Ge1 O6 Sc2 Zn1 in R3 by rigid-ion Morse (force field) => polycrystalline shear modulus in the Voigt-Reuss-Hill approximation 90.84 GPa, E_Hill 232.1 GPa, c11 336.5 GPa, c12 134.0 GPa, c13 93.74 GPa, c33 268.4 GPa
ordered NbAs₀.₇₅P₀.₂₅ in C2 by DFT-LDA => polycrystalline shear modulus in the Voigt-Reuss-Hill approximation 107.0 GPa, E_Hill 270.8 GPa, maximum phonon frequency at Γ (simulation cell) 360.7 cm^-1, formation energy referenced to the I41md phases of NbAs and NbP 9.886 meV/atom, Voigt-Reuss-Hill Poisson ratio ν_VRH 0.265, aggregate compressional wave velocity V_P 6.495 km s⁻¹
C1 N3 Nb1 W3 in Amm2 by MACE-MPA-0 (machine-learned potential) => polycrystalline shear modulus in the Voigt-Reuss-Hill approximation 151.0 GPa, E_Hill 399.6 GPa, Voigt-Reuss-Hill Poisson ratio ν_VRH 0.323, aggregate compressional wave velocity V_P 6.387 km s⁻¹, aggregate shear-wave velocity V_S 3.264 km s⁻¹, Debye temperature Θ_D from the average sound velocity 501.5 K
Cl4 La4 S3 Se1 in Pm by SevenNet-l3i5 (machine-learned potential) => polycrystalline shear modulus in the Voigt-Reuss-Hill approximation 20.98 GPa, E_Hill 55.79 GPa, maximum phonon frequency at Γ (simulation cell) 248.1 cm^-1, formation energy referenced to the Pnma phases of LaSeCl and LaSCl 2.805 meV/atom, Voigt-Reuss-Hill Poisson ratio ν_VRH 0.330, aggregate compressional wave velocity V_P 4.092 km s⁻¹
YAg₄Al intermetallic in F-43m by SevenNet-l3i5 (machine-learned potential) => polycrystalline shear modulus in the Voigt-Reuss-Hill approximation 21.16 GPa, E_Hill 58.15 GPa, c11 97.68 GPa, c12 66.54 GPa, c44 25.99 GPa, Voigt-Reuss-Hill Poisson ratio ν_VRH 0.374
Au1 Rb3 S1 Se1 in R3c by DFT (PBEsol) => polycrystalline shear modulus in the Voigt-Reuss-Hill approximation 7.16 GPa, E_Hill 19.00 GPa, c11 26.77 GPa, c12 13.50 GPa, c13 12.84 GPa
H5NCl2 in Imm2 by PBEsol+D3(BJ) => polycrystalline shear modulus in the Voigt-Reuss-Hill approximation 5.77 GPa, E_Hill 15.55 GPa, Voigt-Reuss-Hill Poisson ratio ν_VRH 0.347
B1 Ga1 P2 in P-4m2 by PET-OMat-S (machine-learned potential) => polycrystalline shear modulus in the Voigt-Reuss-Hill approximation 75.58 GPa, E_Hill 184.6 GPa, c11 213.3 GPa, c12 39.64 GPa, c13 69.79 GPa, c33 208.9 GPa